crystal & symmetry & case & method & remark & dislocation binding energy for a Fermi level 0.52 eV above the valence band maximum, positive if attractive [eV] & dislocation binding energy for a Fermi level 1.72 eV above the valence band maximum, positive if attractive [eV] \\
\hline
silicon carbide & No. 216 & Be_Si at the Si core of the 90° Shockley partial dislocation, Burgers vector 1/6⟨112⟩, line along ⟨110⟩, glide plane (111), core structure: glide set, with the double-period reconstruction, one defect per 12.3 Å of line & r2SCAN meta-GGA & this method missed its lab check in Si & 3.26 & 1.16 \\